{"compound": "V2O5", "space_group": "I-42d", "method": "r2SCAN+rVV10", "energy above competing phases [meV/atom]": 454}
{"compound": "ScHf2N", "space_group": "P3m1", "method": "r2SCAN meta-GGA", "energy above competing phases [meV/atom]": 15, "states at Fermi level [per eV per atom]": 0.33}
{"compound": "Cu2MnTiO6", "space_group": "P2/m", "method": "r2SCAN+U", "energy above competing phases [meV/atom]": 31, "states at Fermi level [per eV per atom]": 0.02}
{"compound": "LaRh2Pt5Al4", "space_group": "I4/mmm", "method": "r2SCAN meta-GGA", "remark": "with spin-orbit coupling", "energy above competing phases [meV/atom]": 51}
{"compound": "V5Os3B12", "space_group": "P-6m2", "method": "r2SCAN meta-GGA", "energy above competing phases [meV/atom]": 54, "states at Fermi level [per eV per atom]": 0.28}
{"compound": "CaRuSiSe5", "space_group": "Pc", "method": "r2SCAN meta-GGA", "energy above competing phases [meV/atom]": 56}
{"compound": "CaAgCuCl4", "space_group": "P21/c", "method": "r2SCAN meta-GGA", "energy above competing phases [meV/atom]": 20, "cohesive energy [eV/atom]": 3.52}
{"compound": "Zn3CoTe5", "space_group": "P3", "method": "r2SCAN+rVV10", "energy above competing phases [meV/atom]": 42, "cohesive energy [eV/atom]": 2.88}